Calculated properties

DFT-r2SCAN gives the (010) face of Mn$_3$As$_2$ in C2/m, #12 (Mn$_3$As$_2$ termination above Mn$_3$As$_2$) an electron work function of 4.31 eV.
DFT-r2SCAN gives the (010) face of La$_4$Pt$_2$Bi in Cmcm, #63 (La termination above Bi) an electron work function of 3.18 eV.
DFT-r2SCAN gives the (10-11) face of YCo$_4$B in P6/mmm, #191 (half a layer of Y termination above Co) an electron work function of 3.77 eV.
DFT-r2SCAN predicts that the (100) face of Ta$_3$Zn$_2$N in P4$_1$32, #213 (half a layer of TaN termination above Zn) has an electron work function of 4.12 eV.
DFT-r2SCAN predicts that the (001) face of Y$_5$PdAl$_4$ in P4/mmm, #123 (half a layer of Pd termination above Y) has an electron work function of 4.12 eV.
DFT-r2SCAN gives the (110) face of MgAl$_7$ in Fm-3m, #225 (MgAl$_3$ termination above 4 Al) an electron work function of 3.92 eV.
DFT-r2SCAN predicts that the (001) face of SrPb in Cmcm, #63 (SrPb termination above SrPb) has an electron work function of 3.33 eV.
DFT-r2SCAN gives the (010) face of LaYCuSi$_3$ in Fmmm, #69 (half a layer of LaY termination above CuSi$_3$) an electron work function of 2.47 eV.
DFT-r2SCAN gives the (131) face of Sc$_3$SbSe$_2$ in C2/c, #15 (Sc$_3$SbSe$_2$ termination above Sc$_3$SbSe$_2$) an electron work function of 3.38 eV.
DFT-r2SCAN predicts that the (101) face of Ge2HoNi2 in I4/mmm (top layer half a layer of Ho, then Ni) has an electron work function of 3.60 eV.
DFT-r2SCAN gives the (100) surface of LuCr4Al8 in I4/mmm (ending in Al over Al and 4 Cr) an electron work function of 4.57 eV.
DFT-r2SCAN predicts that the (10-11) face of SmCrGe$_3$ in P6$_3$/mmc, #194 (half a layer of Cr termination above Sm) has an electron work function of 3.50 eV.